Computed values

## phenacite-type Ge₃N₄, neutral Ge vacancy defect (Vac_Ge), 28-atom simulation cell
GGA-PBE results
total magnetic moment per cell: 4.001 Bohr magnetons
maximum local spin moment: 0.645 Bohr magnetons

## Ga₂NAs (112̄0) surface (space group P3m1, No. 156), 7.3 Å thin film
rSCAN results
ionization potential (IP): 5.3 eV

## ordered Mg₀.₅Zn₀.₅O (space group R3̄m, No. 166), substitutional N on the O site (N_O), 1-in-14 replacement
GGA-PBE results
theoretical largest eigenvalue gap in the neighborhood of the Fermi level: 1.960 eV
theoretical energy gap between occupied and unoccupied states: 0.000 eV
experiment: Mg0.5Zn0.5O (alloy): band gap 4.5 eV (film)

## ZrSSe (space group P3m1, No. 156), 2D sheet, 2-layer
HSE06@PBE results
theoretical electronic band gap: 1.6 eV
experiment: ZrSSe (P-3m1): band gap 1.46 eV (single crystal, n-type, approximate)

## TiSnSi₂O₈ (space group P3m1, No. 156)
GGA-PBEsol results
conduction-band effective mass: 1.00 mₑ

## CsCNS (100) surface (space group Pnma, No. 62), 4.1 Å thin film
r²SCAN results
ionization potential (IP): 6.1 eV

## LiAgTa₂O₆ (space group R32, No. 155)
r²SCAN results
volume: 11 Å3/atom

## K₂Bi₃Pb (space group R3̄m, No. 166)
r²SCAN results
remark: doubtful: the cell and its end members may not have kept one structure
E_mix (ref. KBi₂ and KPb₂, both Fd3̄m): -9.939 meV per atom

## AuCu₂Sn (001) surface (space group Cmcm, No. 63), 6.6 Å thin film
PBE+D3(BJ) results
remark: doubtful: it includes the strain energy of another functional's geometry
surface energy: 1.6 J/m2

## Ga₃Al₂As₄Sb (010) surface (space group Imm2, No. 44), 8.3 Å thin film
PBE0 results
theoretical electronic band gap: 2.1 eV

## NbSSe (space group R3m, No. 160), 2D sheet, 1-layer slab
PBE+D3(BJ) results
cleavage energy: 0.6 J/m2

## ordered Hf₀.₇₅Zr₀.₂₅O₂ (space group P1, No. 1)
MACE-MPA-0 (machine-learned potential) results
S-wave velocity of the polycrystalline material: 3.310 km s⁻¹
Debye characteristic temperature from elastic data: 488.4 K